We ran HSE on a neutral vacant Pt site (VPt) (site 3 of 4) in tetragonal YSc2Pt9 in P4/mmm (24-atom host supercell) and found that its density of states within about 0.4 eV of the Fermi level is 0.532 states/eV per atom.

When a neutral vacant P site (VP) (site 4 of 5) in orthorhombic In5GaP5As in Pmm2 (24-atom simulation cell, with respect to the elemental phases) is calculated with WC (remark: doubtful: it includes the strain energy of another functional's geometry), the defect formation energy is 2.53 eV.

We ran HSE on tetragonal HfZrSn in P4/nmm and found that its density of states within about 0.4 eV of the Fermi level is 0.581 states/eV per atom.

We ran HSE on an In-for-Zn substitution (InZn) in monoclinic ZnTiSiO5 in Cc (1 in every 4 substituted) and found that its computed widest gap near the Fermi level is 3.023 eV, its computed gap between filled and empty levels is 1.683 eV, its net spin moment of the cell is 1 μB and its largest spin moment on one atom is 0.744 μB.

We ran GGA-PBEsol on the (001) CrB-type strontium monogermanide surface (6.2 Å thick layer) and found that its density of states within about 0.2 eV of the Fermi level is 1.033 states/eV per atom.

We ran GGA-PBEsol on the (10-10) hexagonal Mg2Ni3P surface in P6_3/mmc (12.7 Å thick layer) and found that its work function is 4.09 eV.

We ran r²SCAN on N substituting for O (site 1 of 3) in SrAl2O4 in Ama2 (12.5% N) and found that its net spin moment of the cell is 1 μB and its largest spin moment on one atom is 0.619 μB.

We ran r²SCAN on the (110) tetragonal Sc3Ir2Cu surface in P4/mmm (6.7 Å thick layer) and found that its work function is 3.92 eV.

When monoclinic CsRb2LaF6 in C2/m is calculated with GGA-PBEsol (remark: without LO-TO splitting), the top optical phonon is 424 cm⁻¹.

We ran HSE on C substituting for Zn (site 2 of 4) in 8H-ZnS in P63mc (1 in 24) and found that its computed widest gap near the Fermi level is 1.788 eV and its computed gap between filled and empty levels is 1.788 eV. In experiments on undoped ZnS (8H, P63mc), the band gap is 3.83 eV.

We ran TASK on the (100) monoclinic ordered Ga0.4Al0.6P surface in C2 (12.9 Å thick layer) and found that its ionization potential is 5.30 eV.

When N substituting for S (site 2 of 3) in Ta2PdS6 in C2/m (1 in 18) is calculated with HSE06+D3(BJ), the density of states within about 0.4 eV of the Fermi level is 0.108 states/eV per atom.

We ran HSE on a neutral vacant H site (VH) in rhombohedral CeC3O6H3 in R3m (26-atom simulation cell, with respect to the elemental phases) (remark: doubtful: it includes the strain energy of another functional's geometry) and found that its defect formation energy is 2.11 eV.

We ran r²SCAN on monoclinic GaBAl3N5 in Cm (remark: doubtful: the cell and its end members may not have kept one structure) and found that its energy of mixing from Ga2Al3N5 and B2Al3N5 in the Imm2 structure is 36.85 meV/atom.

When Sn2GeSi in I-42d is calculated with MS1, the computed band gap is 0.29 eV.

When cubic Zr3TaN in Pm-3m is calculated with HSE, the density of states within about 0.4 eV of the Fermi level is 0.504 states/eV per atom.